DFT results

Crystal & Space group & System & Method & Remark & Isotropic ¹⁴N hyperfine coupling a [MHz] & Axial ¹⁴N hyperfine coupling b (A∥ = a + 2b) [MHz] & Quadrupole coupling eQVzz/h of ¹⁴N [MHz] & Net spin on the atom (in its Voronoi cell) [electrons] \\
\hline
beta-Si3N4 & P63/m & P on Si's site next to a vacancy of N, charge +1, spin 1/2, on the N site with 3 Si at a mean 1.74 Å, about C1 symmetry, nucleus: N with 3 Si at 1.72 to 1.74 Å, 4.48 Å from the atom with the most spin & DD-PBE0 on HSE06 geometries & this charge is never the stable one & 14.0 & 3.24 & -2.14 & 0.062 \\
wurtzite AlN & P63mc & interstitial C, charge 0, spin 1, about Cs symmetry, nucleus: N with 4 Al at 1.86 to 1.90 Å, 2.98 Å from the atom with the most spin, mean of 2 alike & DD-PBE0 on HSE06 geometries & the ground state is unsure & 4.69 & 0.79 & -0.46 & 0.029 \\